First-principles data

Crystal & Space group & Theory & Remark & Highest Γ-point phonon frequency [cm-1] \\
\hline
VCo3Te4 & P-43m & LDA & without LO-TO splitting & 294 \\